Calculated properties

formula; space group; theory; result
CuKNa4Sb2; R-3m, no. 166; GGA-PBEsol; "cell length a 5.328 angstrom; lattice parameter c 27.09 angstrom; calculated density 3.278 g/cm³; ⟨dNN⟩ 2.941 angstrom"
Fe7Pd; Cmmm; GGA-PBE; magnetic moment 2.1 μ_B/atom